vdW-DF2 run on ordered K1.75Li0.25S (P-43m) (remark: doubtful: the cell and its end members may not have kept one structure) finished: enthalpy of mixing ΔH_mix from the Fm-3m end members Li2S and K2S = 67.32 meV per atom